Relaxed structures from a DFT study of the aqueous equilibrium [Cu(H2O)6]²⁺ + C6H12NO4⁻ ⇌ [Cu(C6H12NO4)(H2O)2]⁺ + 4 H2O; ligand, in any protonation state: bicinate

They can include metastable forms and fragments. Learned potentials proposed many of the starting structures.

A dissolved species (6 C, 1 Cu, 16 H, 1 N and 6 O atoms, charge +1, doublet), relaxed in B3LYP-D4 in a continuum of water:
30
pbc="F F F"
Cu 0.724 -0.856 -0.472
N -0.463 0.616 0.367
C -0.738 0.215 1.773
C 0.52 -0.18 2.522
O 1.126 -1.281 1.833
C -1.721 0.677 -0.426
C -1.466 0.766 -1.918
O -0.718 -0.389 -2.319
C 0.301 1.89 0.294
C 1.68 1.745 -0.34
O 2.023 0.571 -0.74
O 2.404 2.744 -0.445
H -1.431 -0.637 1.746
H -1.238 1.042 2.304
H 1.232 0.658 2.588
H 0.24 -0.472 3.547
H -2.32 1.546 -0.105
H -2.297 -0.231 -0.204
H -2.437 0.796 -2.438
H -0.91 1.68 -2.18
H 0.435 2.314 1.299
H -0.259 2.639 -0.283
O -0.561 -2.451 -0.268
O 2.047 -2.178 -1.284
H 1.636 -2.903 -1.783
H -1.387 -2.324 -0.765
H -0.828 -2.617 0.651
H 2.044 -1.381 2.124
H 2.686 -1.767 -1.89
H -0.324 -0.233 -3.19

A dissolved species (6 C, 1 Cu, 18 H, 1 N and 7 O atoms, charge +1, doublet), relaxed in B3LYP-D4 in a continuum of water:
33
pbc="F F F"
Cu -1.065 -0.529 -0.488
N 0.593 -0.201 0.74
C 1.577 0.87 0.4
C 1.094 2.306 0.321
O 0.261 2.538 -0.827
C 1.316 -1.515 0.751
C 1.501 -2.123 -0.624
O 0.201 -2.429 -1.141
C -0.029 0.015 2.066
C -1.268 -0.859 2.244
O -1.837 -1.257 1.159
O -1.688 -1.115 3.379
H 2.048 0.597 -0.554
H 2.365 0.847 1.173
H 1.996 2.932 0.243
H 0.553 2.611 1.23
H 0.739 -2.219 1.365
H 2.296 -1.38 1.235
H 2.03 -1.439 -1.307
H 2.102 -3.041 -0.521
H -0.371 1.057 2.148
H 0.693 -0.167 2.878
O -2.689 -1.221 -1.554
O -0.367 0.345 -2.191
O -2.203 1.561 -0.058
H 0.35 3.459 -1.115
H 0.263 -2.612 -2.091
H -2.952 -0.64 -2.287
H -3.484 -1.322 -1.004
H -0.02 1.233 -1.926
H 0.385 -0.133 -2.576
H -1.48 2.15 -0.362
H -2.912 1.679 -0.707

A dissolved species (6 C, 1 Cu, 14 H, 1 N and 5 O atoms, charge +1, doublet), relaxed in B3LYP-D4 in a continuum of water:
27
pbc="F F F"
Cu 0.941 -0.731 0.522
N -0.138 0.52 -0.67
C 0.365 1.883 -0.335
C 0.492 2.053 1.167
O 1.251 0.918 1.649
C -1.583 0.356 -0.334
C -1.943 -1.08 0.008
O -1.132 -1.56 1.091
C 0.167 0.103 -2.061
C 0.676 -1.336 -2.15
O 1.104 -1.865 -1.052
O 0.701 -1.909 -3.243
H 1.353 1.992 -0.8
H -0.303 2.656 -0.747
H 1.035 2.981 1.396
H -0.483 2.074 1.674
H -2.194 0.712 -1.179
H -1.808 0.988 0.534
H -3.009 -1.133 0.273
H -1.769 -1.761 -0.836
H 0.973 0.737 -2.458
H -0.71 0.233 -2.712
O 2.147 -1.875 1.654
H 2.012 -1.804 2.614
H 1.209 0.853 2.618
H 2.097 -2.825 1.45
H -1.45 -1.179 1.925

A dissolved species (6 C, 1 Cu, 16 H, 1 N and 6 O atoms, charge +1, doublet), relaxed in B3LYP-D4 in a continuum of water:
30
pbc="F F F"
Cu 0.696 -0.807 -0.473
N -0.501 0.626 0.402
C -0.768 0.177 1.796
C 0.498 -0.207 2.537
O 1.136 -1.271 1.82
C -1.759 0.687 -0.389
C -1.504 0.829 -1.878
O -0.729 -0.294 -2.315
C 0.248 1.909 0.363
C 1.635 1.793 -0.261
O 1.989 0.634 -0.696
O 2.353 2.799 -0.327
H -1.44 -0.69 1.741
H -1.288 0.977 2.349
H 1.187 0.647 2.631
H 0.223 -0.536 3.552
H -2.375 1.534 -0.042
H -2.316 -0.239 -0.197
H -2.476 0.852 -2.398
H -0.971 1.764 -2.11
H 0.365 2.316 1.377
H -0.314 2.662 -0.207
O -0.655 -2.345 -0.244
O 2.01 -2.114 -1.32
H 1.601 -2.803 -1.87
H -0.28 -3.109 0.223
H -0.97 -2.685 -1.097
H 2.062 -1.339 2.096
H 2.667 -1.677 -1.888
H -0.326 -0.094 -3.173

A dissolved species with 12 outer waters (6 C, 1 Cu, 40 H, 1 N and 18 O atoms, charge +1, doublet), relaxed in B3LYP-D4 in a continuum of water:
66
pbc="F F F"
Cu 0.013 0.486 0.041
N -0.912 2.221 0.805
C -1.289 1.932 2.213
C -0.107 1.464 3.047
O 0.457 0.304 2.444
C -2.11 2.493 -0.031
C -1.808 2.4 -1.516
O -1.42 1.059 -1.814
C 0.077 3.326 0.727
C 1.458 2.845 0.319
O 1.512 1.699 -0.26
O 2.461 3.552 0.505
H -2.06 1.15 2.194
H -1.727 2.834 2.674
H 0.66 2.248 3.137
H -0.471 1.235 4.062
H -2.512 3.493 0.207
H -2.875 1.749 0.229
H -2.719 2.671 -2.076
H -1.01 3.098 -1.814
H 0.131 3.878 1.675
H -0.228 4.053 -0.04
O -1.471 -0.812 0.459
O 1.182 -1.023 -0.667
H 0.818 -1.463 -1.485
H -1.18 -1.422 1.174
H -1.724 -1.402 -0.305
H 1.444 0.255 2.568
H 2.11 -0.739 -0.894
H -0.857 1 -2.636
O 2.501 1.521 -2.859
H 3.111 0.787 -2.658
H 2.138 1.721 -1.969
O -2.808 -3.612 2.452
H -3.511 -3.043 2.801
H -1.981 -3.084 2.542
O -3.693 -0.327 -2.495
H -2.881 0.197 -2.281
H -3.801 -0.246 -3.455
O 3.074 -0.181 2.551
H 2.934 -1.052 2.123
H 3.566 0.369 1.9
O -2.231 -2.412 -1.551
H -2.68 -3.175 -1.107
H -2.922 -1.831 -1.951
O 0.151 0.517 -3.889
H 1.032 0.852 -3.589
H 0.156 -0.438 -3.658
O 3.759 -0.399 -1.196
H 4.07 0.259 -0.528
H 4.354 -1.16 -1.117
O -3.369 -4.407 -0.11
H -3.157 -4.141 0.821
H -2.965 -5.281 -0.223
O 4.378 1.494 0.709
H 5.275 1.813 0.889
H 3.819 2.298 0.588
O 0.079 -2.096 -2.853
H 0.452 -2.903 -3.238
H -0.798 -2.348 -2.459
O 2.053 -2.596 1.424
H 2.528 -3.387 1.131
H 1.724 -2.16 0.604
O -0.424 -2.232 2.647
H -0.171 -1.288 2.795
H 0.397 -2.614 2.266

A dissolved species with 12 outer waters (6 C, 1 Cu, 42 H, 1 N and 19 O atoms, charge +1, doublet), relaxed in B3LYP-D4 in a continuum of water:
69
pbc="F F F"
Cu 0.274 -0.062 0.59
N 1.631 0.281 2.158
C 2.464 1.52 2.183
C 1.765 2.867 2.207
O 1.115 3.166 0.97
C 2.554 -0.9 2.115
C 3.113 -1.199 0.739
O 2.043 -1.57 -0.133
C 0.772 0.169 3.36
C -0.308 -0.886 3.16
O -0.556 -1.219 1.945
O -0.921 -1.359 4.131
H 3.132 1.484 1.312
H 3.098 1.471 3.086
H 2.549 3.615 2.398
H 1.039 2.936 3.034
H 2.001 -1.782 2.463
H 3.382 -0.729 2.823
H 3.648 -0.334 0.319
H 3.833 -2.028 0.836
H 0.252 1.12 3.535
H 1.37 -0.058 4.257
O -0.984 -0.832 -0.796
O 0.964 1.245 -0.802
O -1.228 1.711 1.262
H 1.105 4.146 0.825
H 2.254 -1.253 -1.041
H -1.293 -0.132 -1.422
H -1.784 -1.274 -0.397
H 1.249 2.066 -0.328
H 1.689 0.887 -1.373
H -0.587 2.435 1.107
H -1.955 1.846 0.616
O -3.044 -2.249 0.169
H -3.064 -2.369 1.15
H -2.672 -3.084 -0.207
O -1.342 1.365 -2.365
H -0.511 1.584 -1.894
H -2.071 1.761 -1.831
O -4.749 -0.308 -0.739
H -5.02 -0.51 -1.648
H -4.176 -1.065 -0.467
O 0.396 -3.628 0.853
H -0.081 -2.959 1.383
H 1.044 -3.072 0.37
O 1.051 -0.916 -4.542
H 1.472 -1.186 -5.372
H 0.365 -0.239 -4.788
O -3.202 -2.529 2.927
H -2.396 -2.192 3.385
H -3.289 -3.449 3.216
O 2.566 -0.191 -2.417
H 3.48 -0.006 -2.681
H 2.074 -0.425 -3.247
O -0.104 -2.704 -2.704
H 0.285 -2.168 -3.427
H -0.334 -2.046 -2.014
O -3.306 1.982 -0.593
H -3.877 1.17 -0.641
H -3.911 2.738 -0.546
O -1.619 -4.379 -0.877
H -1.296 -4.013 -1.721
H -0.872 -4.187 -0.255
O -0.911 0.896 -5.003
H -1.125 1.158 -4.073
H -0.618 1.713 -5.436
O 1.134 5.843 0.625
H 0.279 6.192 0.325
H 1.766 6.125 -0.055
